| compound | symmetry | theory | remark | highest zone-center phonon [cm-1] |
|---|---|---|---|---|
| ReGaBi2O8 | Pm | DFT-r2SCAN | without LO-TO splitting | 966 |
| Ba3Ti3O12B2 | P31m | DFT-r2SCAN | without LO-TO splitting | 1330 |
| Ba2HfO4 | I4/mmm | DFT-r2SCAN | without LO-TO splitting | 544 |
| ZnBa2F6 | Fm-3m | DFT-HSE06 | without LO-TO splitting | 473 |
| BeLiF3 | R-3 | r²SCAN+rVV10 | without LO-TO splitting | 970 |
| Zn(HCO2)2 | Imm2 | DFT-r2SCAN | without LO-TO splitting | 3011 |
| LaNaOS | P4/nmm | r²SCAN+rVV10 | without LO-TO splitting | 487 |
| Cu3Ag5S4 | R-3m | DFT-r2SCAN | without LO-TO splitting | 394 |